DFT results

* gas-phase protolysis Ru(acac)2(CO)2 + HCl → Ru(acac)Cl(CO)2 + Hacac, Hacac: acetylacetone (enol), acac: acetylacetonate: ωB97X-D3(BJ) Ru-O distance (reacting bond in the first reactant) 2.05 Å, Ru-O Mayer bond order (reacting bond in the first reactant) 0.96, Hirshfeld charge on the Ru in the first reactant 0.45 e, H-Cl distance (reacting bond in the second reactant) 1.28 Å, H-Cl Mayer bond order (reacting bond in the second reactant) 0.99